First-principles data

[GFN1-xTB (tight binding)] Bi8Te3 (R-3m, no. 166), ε_biax = -0.5% in the (0001) plane: volume = 32.3 Å³ per atom
[MS2] TaAuGa2 (P4/mmm): volume = 15.8 Å³ per atom
[HISS] C10H10I4N2Pt (C2/m): calculated band gap = 1.64 eV
[MVS] Mn6FeInO2 (Fm-3m), -3.6% biaxial strain in the (001) plane: density of states within about 0.2 eV of the Fermi level = 0.539 states/eV per atom, spin polarisation near the Fermi level = -39.63 %, largest spin moment on one atom = 3.793 μB